crystal & space group & theory & unscreened plasma energy of the conduction electrons [eV] & minimum unscreened plasma energy over polarizations [eV] & energy of the lowest plasmon mode [eV] & opaque-surface solar absorptance α$_{sol}$ [%] & T$_{lum}$ (film thickness 10 nm) [%] & energy width ΔE of the hyperbolic window [eV] \\
\hline
Zr$_5$In$_6$ & Immm, #71 & DFT-r2SCAN & 2.67 & 1.88 & 14.06 & 43 & 24 & 0.00 \\